Calculated properties

1. Sr5CdO6 [Pmmm, orthorhombic], Pb on the Sr site (site 3 of 3), 1 in 10: HSE06 theoretical width of the largest electronic gap close to EF 2.722 eV, theoretical energy gap between occupied and unoccupied states 2.722 eV